Simulation summary

tetragonal Y₆Sc₂CN in P4/mmm was studied in SevenNet-0 (machine-learned potential), where its bulk modulus B equals 65 GPa. Within r²SCAN, monoclinic LaY₂Sc₃O₉ in Cm is found to have a formation energy from the elements of -3.77 eV atom⁻¹.